First-principles data

V_O in a TiN(001)/a-HfO2/TiN(001) stack, in a-HfO2, 5.5 Å from the outermost atomic plane of the electrode at interface 2, coordinated by 3 Hf, 8.6×10¹³ cm⁻² by r2SCAN (remark: one site in one model; includes another atom's leaving its site; includes a wider rearrangement of the stack; not checked against measurements) => formation energy with the electron reservoir at the electrode Fermi level and O2 molecules as the atomic reservoir 6.11 eV, energy to transfer this site's O into an inner interstitial site of the electrode (negative if energetically favourable) 7.71 eV, O scavenging energy with this site's O substituting at an already empty N site in the electrode (negative = energy gain) 1.48 eV, interface segregation energy of O from this site, nearer interface (negative if favourable) 1.34 eV